First-principles data

C7H5ONS [P21]
functional: r²SCAN+rVV10
elastic constant (C46): -1.3 GPa

SrMg2As2 [P-3m1]
functional: r²SCAN+rVV10
elastic constant (C11): 108 GPa
elastic constant (C12): 31.0 GPa
elastic constant (C13): 26.7 GPa
elastic constant (C33): 97.6 GPa
elastic constant (C44): 45.0 GPa
elastic constant (C14): 4.5 GPa

La4Al13 [C2/m]
functional: r2SCAN
elastic constant (C44): 62.9 GPa
elastic constant (C55): 17.2 GPa
elastic constant (C66): 44.4 GPa
elastic constant (C15): -7.7 GPa
elastic constant (C25): 0.5 GPa
elastic constant (C35): 7.9 GPa

C3H4BrN3O3Pb [Pna21]
functional: r²SCAN+rVV10
elastic constant (C44): 7.9 GPa
elastic constant (C55): 21.3 GPa
elastic constant (C66): 14.1 GPa

GdCrO4 [I4122]
functional: r²SCAN+U
elastic constant (C11): 222 GPa
elastic constant (C12): 56.8 GPa
elastic constant (C13): 87.9 GPa
elastic constant (C33): 311 GPa
elastic constant (C44): 47.0 GPa
elastic constant (C66): 13.6 GPa

Tb3Au3Sb4 [I-43d]
functional: r2SCAN
elastic constant (C11): 144 GPa
elastic constant (C12): 59.8 GPa
elastic constant (C44): 45.0 GPa

Sr12Mn6O23 [P-1]
functional: r²SCAN+U
elastic constant (C11): 239 GPa
elastic constant (C12): 74.7 GPa
elastic constant (C13): 70.8 GPa
elastic constant (C22): 224 GPa
elastic constant (C23): 81.5 GPa
elastic constant (C33): 219 GPa

Ho2Si4CN6 [P21/c]
functional: r2SCAN
elastic constant (C46): 1.4 GPa